Computed values

crystal & symmetry & system & theory & remark & result \\
\hline
LiMg & P4/mmm, #123 & in the LiBi lattice & DFT (PBE) & doubtful & mean Fermi velocity 9.320 10⁵ m/s \\
Fe2CoPd & P4/mmm, #123 & in the Fe2CoNi lattice & DFT (PBEsol) & - & mean Fermi velocity 3.163 10⁵ m/s; largest spin moment on one atom 2.380 μB \\
Cu3Au-type Pt3Zn & - & - & DFT (PBE) & doubtful & mean Fermi velocity 3.786 10⁵ m/s \\
B2 TiCu & Pm-3m, #221 & - & DFT (PBE) & - & mean Fermi velocity 3.061 10⁵ m/s; largest spin moment on one atom 0.517 μB \\